Simulation summary

r2SCAN+D3(BJ)-ATM gives the (100) surface of AgCuS (Pnma) (11.9 Å film) an ionisation energy of 3.39 eV. PBEsol gives Pd2Mg5Sr (Immm, No. 71) a volume per atom of 22.5 A^3/atom. PBEsol predicts that neutral Pd on the Sc site (Pd(Sc)) in ZnPdPtSc (I-4m2, No. 119) (32-atom supercell, referenced to the pure elements) has an energy of formation of 1.58 eV. r2SCAN+SOC predicts that AgFrS (Cmcm, No. 63) has a computed energy gap of 2.09 eV. r2SCAN predicts that PtPdTa6 (Pm-3, No. 200) has a ρ of 16.68 g cm⁻³, an average nearest-neighbor distance ⟨d_NN⟩ of 2.658 angstrom, a lattice parameter a of 5.169 angstrom, a mean bond length at the Pt site for 12-fold coordination of 2.889 angstrom and a mean bond length at the Pd site for 12-fold coordination of 2.891 angstrom. HISS predicts that a two-dimensional crystal of PtSnS2Se2 (Cm, No. 8) (2 layers thick) has a computed energy gap of 1.58 eV. HSE06 gives Co4Cu (P-6m2) (remark: doubtful: the run may have ended in a false, metastable or unconverged electronic or spin state) a mean density of states in a window of roughly ±0.4 eV centred on E_F of 0.421 states/eV per atom, a spin polarization P close to the Fermi level of -47.24 % and a maximum site-projected spin moment of 2.194 Bohr magnetons. LDA predicts that neutral S on the Se site (S(Se)) (site 2 of 2) in Pb7S3Se4 (C2/m, No. 12) (42-atom supercell, referenced to the pure elements) (remark: doubtful: it includes the strain energy of another functional's geometry) has an energy of formation of -0.03 eV. rVV10 gives a (111)-oriented surface of Ni3Rh (Pm-3m, No. 221) (film 6.2 angstroms in thickness) a WF of 5.24 eV. r2SCAN gives a neutral vacancy on the Sb sublattice (V(Sb)) in Ga4P3Sb (I-42m, No. 121) (calculated in a cell of 32 atoms) (remark: doubtful) a cell spin magnetic moment of 0.926 Bohr magnetons. HSE06+D3(BJ) predicts that Ga3In5Te2Se6 (P1, No. 1) has a computed widest DOS gap near the Fermi level E_F of 1.238 eV and a computed HOMO-LUMO gap of 1.238 eV. MACE-MPA-0+D3(BJ) (machine-learned potential) gives a neutral Hg-on-Mg antisite (site 2 of 2) in Mg2Cd3HgS6 (Cm) (36-atom cell, from the pure elements) an energy of formation of 2.62 eV. PBEsol predicts that a neutral vacancy on the Ta sublattice (V(Ta)) in TiTa2O6 (P42/mnm, No. 136) (36-atom supercell, referenced to the pure elements) (remark: doubtful) has an energy of formation of 1.27 eV. HSE06 gives the (11-20) surface of CsCaInBr6 (P312) (3.6 Å film) an ionisation energy of 7.18 eV. HSE06 predicts that a Mg dopant on a Mn site (Mg(Mn)) in MnCs2F5 (P4/mmm, No. 123) (1/4 substitution) (remark: not the ground state) has a computed widest DOS gap near the Fermi level E_F of 3.433 eV, a computed HOMO-LUMO gap of 3.433 eV, a cell spin magnetic moment of 11 Bohr magnetons and a maximum site-projected spin moment of 3.443 Bohr magnetons. HSE06 gives the (001) surface of YNiO3 (Pnma) (10.3 Å film) (remark: doubtful) a computed energy gap of 0.36 eV.